compound  space group  case  expt.  method  remark  electron work function [eV]
TiZrSi2(010) slab  Pmn2_1, orthorhombic  20.3 Å film  -  r2SCAN  -  2.52
Al2TiN3(010) slab  Pmmn, orthorhombic  6.1 Å film  -  PBEsol  -  3.13
Ni2LaGe2(100) slab  I4/mmm, tetragonal  6.2 Å film  -  PBEsol  -  3.86
MoWS4  -  vanadium substitutional on W in a sheet, 1 in 6  -  PBE  -  5.78
C  -  sheet  -  HSE06  doubtful  4.27
tin monoxide  -  In substitutional on Sn in a sheet, 25% In  -  PBE  -  4.51
Ru2Mg3(001) slab  P4_132, cubic  6.9 Å film  -  PBE  -  3.35
Sn2Nb(010) slab  Fddd, orthorhombic  7.4 Å film  -  LDA  -  4.16
NbPSe  Immm  (100) surface, 8.6 Å film  -  PBEsol  -  4.88
Ga2Te3  R-3m  (11-20) surface, 6.1 Å film  -  RPBE  -  4.60
ZrPtGe  F-43m  (110) surface, 6.5 Å film  -  PBEsol  -  4.12
fcc platinum(110) slab  -  4.2 Å film  work function 5.5 eV (single crystal, (110) face)  RPBE+SOC  -  5.06
Al2Ni2CoTi(010) slab  Amm2, orthorhombic  4.1 Å film  -  LDA  -  4.57
Ag2Pd(100) slab  C2/m, monoclinic  4.6 Å film  -  PBE  -  4.73
t-tellurium(10-11) slab  -  8.4 Å film  Te (P3121): work function 4.7 eV (polycrystal, preferred literature value)  PBE  -  4.63
WTi(001) slab  P2_1/m, monoclinic  20.5 Å film  -  r2SCAN  -  3.42
Pt2GeSi  -  (100) film, about 10 Å thick ({110} on the underlying tetragonal axes), with Ti for the outermost Ge  -  r2SCAN+rVV10  -  4.56
TiNbRu2  P4/mmm  (110) surface, 8.6 Å film  -  PBE  -  4.43
molybdenum diboride  -  (11-20)-oriented film, about 11 Å thick, with Nb for the outermost Mo  -  rev-vdW-DF2  -  5.02
MnP-type platinum silicide(010) slab  -  5.4 Å film  PtSi (Pnma): work function 5.4 eV (300 K)  optB88-vdW  -  5.04
Ta2AsP(010) slab  Imm2, orthorhombic  6.8 Å film  -  PBE  -  4.75
L11 NiCu  R-3m  (11-20) surface, 3.7 Å film  -  PBEsol  -  4.55
GaLi2(010) slab  Cmcm, orthorhombic  18.7 Å film  -  LDA  -  3.69
WTaN2(11-20) slab  P-6m2, hexagonal  5.8 Å film  -  PBE  -  4.46
cubic zirconium nitride(001) slab  -  20.5 Å film  ZrN (Fm-3m): work function 3.9 eV  LDA  -  2.69
SnCuO2  Cm  sheet, 2 layers  -  rVV10  -  4.52
Ni3Sn-type InTi3(0001) slab  -  9.5 Å film  -  revPBE  -  3.75
PtSeTe(11-20) slab  P3m1, trigonal  9.8 Å film  -  rev-vdW-DF2  -  4.83
TaTiGe2Si2(100) slab  C2, monoclinic  8.5 Å film  -  LDA  -  4.48
Mg2Ag  I4/mmm  (001) surface, 15.1 Å film  -  r2SCAN+D3(BJ)  doubtful: the k-mesh, or the interpolation on it, may be too coarse  3.34
Ca2PdCd  Amm2  (010) surface, 6.2 Å film  -  PBE  -  3.10
NiCoGeSi(110) slab  Pmm2, orthorhombic  8.9 Å film  -  r2SCAN  -  4.82